Relaxed structures from a DFT study of an ordered monolayer of the carboxylic acid C11H5F17O2 (R-COOH → RCOO* + H*, R = 1H,1H,2H,2H-perfluorodecyl, H* on a surface anion) on bare rutile TiO2(110)

They can include metastable forms, forms that only their symmetry keeps from distorting, and reference structures, such as a clean host or a free molecule. Many lattices were held, and may come from another functional. Learned potentials proposed many of the starting structures, and made any amorphous part.

A slab (22 C, 34 F, 20 H, 69 O and 30 Ti atoms), relaxed in rev-vdW-DF2 with the first 45 atoms held:
175
Lattice="-13.3526 -1.7434 0 1.4492 -6.9734 0 0 0 42" pbc="T T F"
H -11.21 -8.213 1
H -8.829 -6.47 1
H -6.449 -4.726 1
H -4.068 -2.983 1
H -1.687 -1.239 1
H -5.703 -7.205 1.433
O -9.419 -7.135 1.391
H -3.322 -5.462 1.433
O -7.039 -5.392 1.391
H -11.913 -3.719 1.433
H -0.941 -3.719 1.433
O -4.658 -3.648 1.391
H -9.533 -1.975 1.433
O -13.249 -1.905 1.391
O -2.277 -1.905 1.391
O -2.846 -6.102 2.001
O -11.438 -4.358 2.001
O -0.466 -4.358 2.001
O -9.057 -2.615 2.001
O -6.676 -0.872 2.001
O -7.583 -7.125 3.27
Ti -9.523 -6.973 3.27
Ti -4.037 -6.973 3.27
O -11.463 -6.822 3.27
O -0.491 -6.821 3.27
O -5.202 -5.382 3.27
Ti -7.142 -5.23 3.27
Ti -1.656 -5.23 3.27
O -9.082 -5.078 3.27
O -2.821 -3.639 3.27
Ti -10.247 -3.487 3.27
Ti -4.761 -3.487 3.27
Ti 0.725 -3.487 3.27
O -6.701 -3.335 3.27
O -11.413 -1.895 3.27
O -0.441 -1.895 3.27
Ti -7.867 -1.743 3.27
Ti -2.381 -1.743 3.27
O -4.321 -1.591 3.27
Ti 0 0 3.27
O -2.846 -6.102 4.538
O -11.438 -4.358 4.538
O -0.466 -4.358 4.538
O -9.057 -2.615 4.538
O -6.676 -0.872 4.538
O -9.506 -6.978 5.302
O -7.103 -5.225 5.304
O -4.747 -3.5 5.322
O -2.349 -1.752 5.327
O 0 -0.022 5.314
Ti -10.736 -7.882 6.48
O -7.157 -7.693 6.535
O -11.854 -6.261 6.542
Ti -8.277 -6.083 6.464
O -9.47 -4.511 6.54
Ti -3.535 -2.616 6.52
O -10.985 -2.465 6.543
O -4.728 -1.038 6.548
Ti -5.204 -7.839 6.585
O -0.893 -6.271 6.566
Ti -2.826 -6.108 6.639
O -4.783 -5.96 6.569
Ti -11.421 -4.377 6.619
Ti -5.911 -4.33 6.599
O -2.394 -4.218 6.569
O -7.107 -2.782 6.559
Ti -9.056 -2.616 6.581
O -0.007 -2.465 6.588
Ti -1.182 -0.894 6.631
Ti -0.451 -4.372 6.664
O -9.497 -6.977 7.844
O -11.864 -8.701 7.878
O -7.15 -5.254 7.874
O -4.739 -3.498 7.887
O -2.385 -1.753 7.886
O -11.371 -4.379 8.537
O -0.44 -4.386 8.547
O -9.08 -2.568 8.541
O -6.673 -0.888 8.542
O -2.844 -6.119 8.555
Ti -9.492 -6.987 9.627
Ti -7.852 -1.753 9.709
O -0.464 -6.825 9.833
Ti -7.122 -5.229 9.792
Ti -4.736 -3.488 9.825
O -6.702 -3.324 9.765
O -0.415 -1.904 9.769
Ti -2.347 -1.751 9.849
Ti -3.923 -6.91 9.947
O -5.21 -5.412 9.855
Ti -10.328 -3.555 9.945
O -2.824 -3.63 9.933
Ti -13.335 -1.749 9.85
O -7.584 -7.129 9.992
O -11.397 -6.849 9.97
Ti -1.606 -5.224 10.015
O -9.067 -5.121 9.973
Ti 0.724 -3.524 9.957
O -11.368 -1.872 9.973
O -4.304 -1.616 9.951
O -2.832 -6.1 11.12
O -11.448 -4.36 11.088
O -0.437 -4.349 11.118
O -8.984 -2.672 11.167
O -6.68 -0.904 11.162
H -8.525 -3.321 11.741
H -5.669 -7.365 11.868
O -6.97 -4.868 11.885
O -5.058 -3.648 11.851
O -2.013 -1.636 11.871
O -0.196 -0.288 11.864
C -6.064 -4.152 12.448
C -1.005 -1.096 12.442
H 0.395 -3.227 13.007
H -11.92 -3.57 13.342
C -12.766 -4.158 13.725
F -11.088 -6.416 13.756
C -6.24 -3.806 13.91
H -6.608 -2.762 13.923
C -0.661 -1.52 13.85
F -4.686 -6.166 14.125
H -4.098 -3.486 14.091
H -1.506 -2.074 14.282
H -7.025 -4.435 14.354
H -0.44 -0.634 14.463
F -10.029 -4.664 14.63
C -4.933 -3.857 14.708
F -2.282 -5.48 14.843
C -11.009 -5.6 14.856
C -12.358 -4.813 15.016
F -9.398 -8.363 15.141
C -4.626 -5.263 15.177
F -8.29 -6.458 15.324
F 0.02 -3.948 15.447
H -5.002 -3.223 15.602
C -3.214 -5.387 15.838
C -9.218 -7.258 15.924
F -12.182 -3.888 16.028
C -10.597 -6.501 16.063
F -5.57 -5.679 16.098
F -2.398 -0.525 16.134
F -11.555 -7.46 16.227
F -8.135 -1.57 16.24
F -5.035 -0.733 16.26
F -2.982 -4.233 16.543
C -3.038 -6.585 16.83
F -9.567 -3.042 17.077
C -1.547 -6.888 17.204
F -10.552 -5.722 17.186
C -8.654 -7.7 17.323
C -8.988 -1.826 17.28
F -0.921 -5.707 17.454
F -6.711 -3.562 17.687
F -1.244 -2.459 17.686
F -8.127 -6.594 17.926
F -3.706 -6.294 17.983
F -9.683 -8.179 18.08
F -0.468 -0.459 18.261
F -3.71 -1.875 18.376
C -2.819 -0.842 18.46
F -5.803 -7.831 18.6
C -8.152 -1.877 18.609
C -1.367 -1.436 18.579
C -7.363 -3.208 18.825
F -8.195 -4.203 19.185
F 0.118 -4.032 19.439
F -12.026 -3.937 19.471
F -1.641 -7.089 19.582
F -8.987 -1.725 19.681
F -6.45 -3.03 19.804
C -1.007 -1.976 20.002
C 0.295 -2.845 20.055
F -2.039 -2.744 20.465
F -0.825 -0.919 20.845
F 0.605 -3.077 21.351

A slab (22 C, 34 F, 20 H, 69 O and 30 Ti atoms), relaxed in rev-vdW-DF2 with the first 45 atoms held:
175
Lattice="3.3121 10.4601 0 -8.5913 1.7433 0 0 0 42" pbc="T T F"
H -7.898 2.247 1
H -5.517 3.991 1
H -3.136 5.734 1
H -0.756 7.477 1
H 1.625 9.221 1
H -4.771 1.511 1.433
O -6.107 3.325 1.391
H -2.391 3.255 1.433
H -0.01 4.998 1.433
O -3.727 5.068 1.391
O -1.346 6.812 1.391
H -6.221 8.485 1.433
O 1.035 8.555 1.391
H -3.84 10.228 1.433
O -5.176 12.042 1.391
O -4.296 0.872 2.001
O -1.915 2.615 2.001
O 0.466 4.358 2.001
O -5.745 7.845 2.001
O -3.364 9.588 2.001
Ti 0 0 3.27
O -6.651 1.591 3.27
Ti -3.105 1.743 3.27
O 0.441 1.895 3.27
O -4.271 3.335 3.27
Ti -6.211 3.487 3.27
Ti -0.725 3.487 3.27
O -1.89 5.078 3.27
Ti -3.83 5.23 3.27
Ti 1.656 5.23 3.27
O -5.77 5.382 3.27
O 0.491 6.821 3.27
Ti -1.449 6.973 3.27
O -3.389 7.125 3.27
Ti -4.555 8.717 3.27
Ti 0.931 8.717 3.27
O -1.008 8.869 3.27
O -5.72 10.308 3.27
Ti -2.174 10.46 3.27
O 1.372 10.612 3.27
O -4.296 0.872 4.538
O -1.915 2.615 4.538
O 0.466 4.358 4.538
O -5.745 7.845 4.538
O -3.364 9.588 4.538
O -6.211 3.461 5.307
O -3.807 5.216 5.301
O -1.402 6.97 5.309
O 0.945 8.695 5.32
O -5.249 12.194 5.317
O -2.339 0.709 6.542
O -3.846 2.76 6.547
Ti -5.033 4.326 6.467
O -6.163 5.935 6.542
Ti -2.574 6.122 6.474
O -3.782 7.677 6.523
Ti 2.138 9.573 6.509
O 0.036 2.442 6.569
Ti -7.4 2.59 6.6
Ti -1.899 2.613 6.634
O -1.463 4.501 6.561
O 0.926 6.247 6.587
Ti -5.727 7.826 6.623
Ti -0.216 7.845 6.624
O -1.403 9.423 6.551
Ti -3.352 9.571 6.583
O -5.284 9.73 6.559
Ti -0.955 11.323 6.588
O -2.91 11.474 6.573
Ti 0.483 4.344 6.666
O -3.814 5.22 7.84
O -6.17 3.49 7.867
O -1.462 6.958 7.87
O 0.962 8.721 7.881
O -5.279 12.186 7.875
O -4.251 0.863 8.542
O 0.487 4.331 8.549
O -5.678 7.817 8.543
O -3.347 9.538 8.538
O -1.937 2.61 8.559
Ti -3.811 5.213 9.623
Ti -2.139 10.427 9.681
O -6.617 1.564 9.767
O 0.466 1.878 9.807
Ti -6.191 3.468 9.802
O 0.503 6.797 9.767
Ti -1.419 6.949 9.836
Ti 0.954 8.705 9.837
O -0.999 8.862 9.803
Ti -5.244 12.179 9.803
O -1.905 5.069 9.946
O -5.713 5.356 9.947
Ti -4.615 8.614 9.942
O -5.699 10.308 9.937
Ti -2.983 1.798 9.964
O -4.247 3.353 9.996
Ti -0.675 3.491 10.004
Ti -6.942 6.93 9.977
O -3.369 7.078 9.992
O 1.391 10.575 9.953
O -1.859 2.577 11.129
O 0.49 4.352 11.123
O -5.76 7.854 11.104
O -3.328 9.61 11.135
O -1.006 11.306 11.14
H -4.707 1.321 11.898
O -8.292 1.917 11.864
O -6.488 3.288 11.854
O -1.1 7.085 11.854
O 0.742 8.399 11.853
H -3.686 10.158 11.86
C -7.502 2.757 12.422
C -0.07 7.587 12.419
H -6.377 8.372 13.032
H -0.256 1.831 13.823
C -7.815 3.184 13.838
C 0.24 7.152 13.831
F -4.707 6.448 13.857
F -2.84 10.988 13.934
C 1.745 6.855 14.004
H -7.14 4 14.114
H -0.38 6.273 14.051
F 1.279 4.561 14.399
H 2.278 7.713 14.439
H -0.074 7.956 14.514
H -5.136 11.699 14.623
F -5.379 2.407 14.813
C -7.745 2.051 14.867
C -6.63 7.401 14.893
C -6.354 1.451 14.966
C -5.13 6.99 15.039
F -3.36 4.399 15.147
F -4.4 8.126 15.277
F -1.753 9.152 15.653
F -0.475 10.963 15.766
H -8.024 2.447 15.855
F -2.482 6.304 15.863
F -5.749 4.966 16.128
C -3.398 5.33 16.142
F 1.465 5.887 16.168
C -4.83 5.974 16.191
C -2.782 11.188 16.323
C -1.5 10.29 16.368
F -3.871 10.411 16.61
F -2.148 2.57 16.679
F -0.769 4.311 16.725
F 1.045 9.139 16.93
F -5.998 1.696 17.29
C -1.772 3.673 17.395
F -4.961 6.617 17.39
F -0.476 7.592 17.42
C -2.998 4.645 17.504
C 0.075 8.769 17.827
C -1.046 9.874 17.814
F -0.481 0.998 18.047
F -4.068 3.933 17.967
F -7.597 4.368 18.02
F -5.882 9.318 18.241
F -2.692 5.624 18.405
F -2.135 9.399 18.488
F -0.576 10.983 18.455
C -0.069 2.121 18.683
C -1.214 3.183 18.776
F 1.167 6.184 19.041
C 1.803 7.37 19.242
C 0.746 8.529 19.227
F -2.233 2.629 19.496
F -0.707 4.241 19.468
F 1.376 9.67 19.632
F 0.313 1.787 19.934
F -0.243 8.229 20.119
F -5.208 7.87 20.49
C -5.97 8.984 20.57
F -5.157 10.047 20.751
F 1.797 7.129 21.636
